Simulation summary

Ag$_{3}$Cu$_{3}$Ti$_{4}$ (space group Amm2); r²SCAN (remark: not the ground state); ρ$_{calc}$ 7.578 g cm⁻³; mean distance to the closest neighbouring atom 2.673 angstrom; lattice parameter a 4.501 angstrom; b lattice parameter 4.502 angstrom; c 15.26 angstrom; mean bond length at the Cu site for 14-fold coordination 2.839 angstrom
Ba$_{2}$Si$_{3}$ (space group Cmcm); r²SCAN; ρ$_{calc}$ 4.345 g cm⁻³; mean distance to the closest neighbouring atom 2.818 angstrom; lattice parameter a 5.114 angstrom; b lattice parameter 26.24 angstrom; c 4.088 angstrom; mean bond length at the Ba site for 7-fold coordination 3.463 angstrom